[HSE06 hybrid DFT] tetragonal FeCoGa (I4mm, tetragonal), (100) slab, 7.1 Å thick film: density of electronic states g(E) within roughly 0.2 eV on either side of the Fermi level = 0.316 states/eV per atom, degree of spin polarisation around E_F = -20.02 %, largest local magnetic moment (spin contribution) = 3.295 Bohr magnetons
[DFT (PBEsol)] MnCoPtAl (F-43m): density of electronic states g(E) within roughly 0.2 eV on either side of the Fermi level = 0.235 states/eV per atom, avg. Fermi velocity v_F = 6.914 10⁵ m/s, degree of spin polarisation around E_F = 83.16 %, modulus of rigidity (Hill average) = 84.13 GPa, polycrystalline Young's modulus (Hill) = 221.8 GPa, stiffness matrix element C11 = 264.4 GPa
[HSE06 hybrid DFT] tetragonal UAsS (P4/nmm, tetragonal), (100) slab, 9.5 Å thick film: density of electronic states g(E) within roughly 0.2 eV on either side of the Fermi level = 0.098 states/eV per atom, degree of spin polarisation around E_F = 56.70 %, largest local magnetic moment (spin contribution) = 2.390 Bohr magnetons
[DFT-LDA] SrMg2Pt (Cmcm): density of electronic states g(E) within roughly 0.2 eV on either side of the Fermi level = 0.536 states/eV per atom
[rVV10] Rh3Sn4, film, in (100) orientation,, around 12 angstroms thick, outermost rhodium swapped out for copper: density of electronic states g(E) within roughly 0.2 eV on either side of the Fermi level = 0.607 states/eV per atom
[r2SCAN meta-GGA] Zr3Ti2Zn, film, in (110) orientation,, around 9 angstroms thick, outermost titanium swapped out for manganese: density of electronic states g(E) within roughly 0.2 eV on either side of the Fermi level = 0.911 states/eV per atom
[DFT (PBEsol)] tetragonal ZrRhAg2 (I4/mmm, tetragonal), (100) slab, 3.8 Å thick film: density of electronic states g(E) within roughly 0.2 eV on either side of the Fermi level = 0.847 states/eV per atom
[PBEsol+SOC] hexagonal Fe (P6/mmm, hexagonal): density of electronic states g(E) within roughly 0.2 eV on either side of the Fermi level = 1.758 states/eV per atom, largest local magnetic moment (spin contribution) = 0.014 Bohr magnetons; vs experiment: Fe (γ (fcc)): ordered moment = 0.7 μB (for Fe, precipitates in fcc copper, 1.5-4.6 K, neutron diffraction)
[r2SCAN meta-GGA] PdAu4In, film, in (100) orientation,, around 9 Å in thickness, indices relative to the ordered structure's axes, outermost Au exchanged for Cu (remark: doubtful): density of electronic states g(E) within roughly 0.2 eV on either side of the Fermi level = 0.464 states/eV per atom
[r2SCAN meta-GGA] NbW5Mo4 (P4/mmm), (110) surface, 6.7 Å film: density of electronic states g(E) within roughly 0.2 eV on either side of the Fermi level = 0.907 states/eV per atom
[r2SCAN meta-GGA] orthorhombic HfNb2Ge (Cmcm, orthorhombic), (001) slab, 4.1 Å thick film: density of electronic states g(E) within roughly 0.2 eV on either side of the Fermi level = 1.023 states/eV per atom
[HSE06 hybrid DFT] La6IrSn2 (P-62m), (10-10) surface, 22.0 Å film: density of electronic states g(E) within roughly 0.2 eV on either side of the Fermi level = 0.753 states/eV per atom
[DFT-LDA] tetragonal Al4Si (I4/m, tetragonal): density of electronic states g(E) within roughly 0.2 eV on either side of the Fermi level = 0.394 states/eV per atom
[r2SCAN meta-GGA] SrAl2H2, (11-20) film, about 14 Å thick: density of electronic states g(E) within roughly 0.2 eV on either side of the Fermi level = 0.255 states/eV per atom
[vdW-DF3-opt1] tetragonal Hf2NiZnN (P4/nmm, tetragonal): density of electronic states g(E) within roughly 0.2 eV on either side of the Fermi level = 0.432 states/eV per atom
[DFT (PBEsol)] tetragonal Np2Rh2In (P4/mbm, tetragonal), (100) slab, 3.7 Å thick film: density of electronic states g(E) within roughly 0.2 eV on either side of the Fermi level = 3.181 states/eV per atom, degree of spin polarisation around E_F = 79.49 %, largest local magnetic moment (spin contribution) = 3.391 Bohr magnetons
[MS-B86bl] tetragonal Sc4HfRu (P4/mmm, tetragonal): density of electronic states g(E) within roughly 0.2 eV on either side of the Fermi level = 0.928 states/eV per atom
[vdW-DF2] orthorhombic TiTaW2 (Imm2, orthorhombic): density of electronic states g(E) within roughly 0.2 eV on either side of the Fermi level = 1.019 states/eV per atom, avg. Fermi velocity v_F = 3.866 10⁵ m/s, modulus of rigidity (Hill average) = 66.19 GPa, polycrystalline Young's modulus (Hill) = 178.2 GPa, polycrystalline Poisson's ratio ν (Hill average) = 0.346, longitudinal wave speed c_L in a polycrystal = 4.475 km s⁻¹
[DFT (PBEsol)] Sc2SbTe (P63/mmc), (11-20) surface, 4.1 Å film: density of electronic states g(E) within roughly 0.2 eV on either side of the Fermi level = 0.851 states/eV per atom
[WC] Ir2ZnAl (Fm-3m), (110) surface, 8.5 Å film: density of electronic states g(E) within roughly 0.2 eV on either side of the Fermi level = 0.566 states/eV per atom
[DFT-LDA] tetragonal MgAgCu2 (I4/mmm, tetragonal), (100) slab, 5.8 Å thick film: density of electronic states g(E) within roughly 0.2 eV on either side of the Fermi level = 0.337 states/eV per atom
[HISS] orthorhombic LaPtGe2 (Cmcm, orthorhombic): density of electronic states g(E) within roughly 0.2 eV on either side of the Fermi level = 0.278 states/eV per atom
[HISS] Ni5Ge, film, in (100) orientation,, around 11 angstroms thick, outermost nickel swapped out for palladium: density of electronic states g(E) within roughly 0.2 eV on either side of the Fermi level = 0.228 states/eV per atom, degree of spin polarisation around E_F = 9.77 %, largest local magnetic moment (spin contribution) = 0.898 Bohr magnetons
[optB88-vdW] Sr4ZnIn, (110) film, about 8 Å thick, with Ga for the outermost In: density of electronic states g(E) within roughly 0.2 eV on either side of the Fermi level = 0.860 states/eV per atom